Formula; Space group; System; Functional; Remark; E_surf [J/m2]
Nb2Te3; C2/m; (010) surface, 3.6 Å film; r2SCAN; doubtful: it includes the strain energy of another functional's geometry; 0.59
MgSc2Fe (110) surface; P4/mmm; 4.4 Å slab; LDA; doubtful: it includes the strain energy of another functional's geometry; 1.43
BaH2TeO2F4 (100) surface; Pmn2_1; 4.1 Å slab; rMS-RPBEl; doubtful: it includes the strain energy of another functional's geometry; 0.08
Pt3O4; Pm-3n; (111) surface, 4.8 Å film; SOGGA; -; 1.80